Calculations on stannite copper magnesium tin sulfide (element: Cu, temperature: 800, vacancies: 2) with PET-MAD, by classical dynamics (remark: an upper limit) yield a base-10 logarithm of the copper tracer diffusivity D* (or its upper bound) at 800 K and 2% vacancies on the Cu sublattice, by MD using a universal MLIP of -8.07 cm²/s and a base-10 logarithm of the copper ion conductivity (or its upper limit) at 800 K with 2% vacancies on the copper sublattice from molecular dynamics using a universal machine-learning potential of -3.64 S/cm.